First-principles data

HfO₂ (hafnium oxide) (Pca2₁), Zr–vacancy defect pair (Zr(Hf)–V(O)), charge -1, spin 1/2, on the O site with 4 Hf at a mean 2.18 Å, about C1 symmetry, nucleus: Hf with 6 O at 2.05 to 2.22 Å, 3.22 Å from the atom with the most spin by r2SCAN on HSE06 geometries (remark: hardly checked against measurements for such a metal; the electron may be partly the host's own; the orbital term is left out, and may be large; the isotropic part lacks core polarization) -> ¹⁷⁷Hf Fermi contact hyperfine interaction -3.21 MHz, ¹⁷⁷Hf dipolar HFC A_dip (A∥ = A_iso + 2A_dip) 4.34 MHz